Computed values

DD-r2SCANH with spin-orbit coupling predicts that rhombohedral CaGaAl3ON4 [No. 160] has an excess of the least direct gap over the band gap by DD-r2SCANH of 0.00 eV.
DD-r2SCANH with spin-orbit coupling predicts that HfSiO4 [I41/amd] has an excess of the least direct gap over the band gap by DD-r2SCANH of 0.40 eV.
DD-r2SCANH with spin-orbit coupling gives cubic Na3SbTe3 [No. 198] an excess of the least direct gap over the band gap by DD-r2SCANH of 0.02 eV.
DD-r2SCANH with spin-orbit coupling predicts that NaThAgAs2 [P-3m1] has an excess of the least direct gap over the band gap by DD-r2SCANH of 0.44 eV.
DD-r2SCANH predicts that hexagonal Be4B6O12S [No. 186] has an excess of the least direct gap over the band gap by DD-r2SCANH of 0.44 eV.
DD-r2SCANH with spin-orbit coupling predicts that tetragonal InAsS4 [No. 82] has an excess of the least direct gap over the band gap by DD-r2SCANH of 0.44 eV.
DD-r2SCANH with spin-orbit coupling gives KNaMgBr2Cl2 [Pnma] an excess of the least direct gap over the band gap by DD-r2SCANH of 0.00 eV.
DD-r2SCANH with spin-orbit coupling gives monoclinic CdInGaGeN4 [No. 7] an excess of the least direct gap over the band gap by DD-r2SCANH of 0.00 eV.
DD-r2SCANH with spin-orbit coupling predicts that trigonal Cs2TiMo3O12 [No. 150] has an excess of the least direct gap over the band gap by DD-r2SCANH of 0.00 eV.
DD-r2SCANH with spin-orbit coupling predicts that In3GaS4 [P21/m] has an excess of the least direct gap over the band gap by DD-r2SCANH of 0.36 eV.
DD-r2SCANH with spin-orbit coupling predicts that monoclinic Ag4CuI5 [No. 12] has an excess of the least direct gap over the band gap by DD-r2SCANH of 0.00 eV.
DD-r2SCANH with spin-orbit coupling predicts that monoclinic SbS2 [No. 12] has an excess of the least direct gap over the band gap by DD-r2SCANH of 0.31 eV.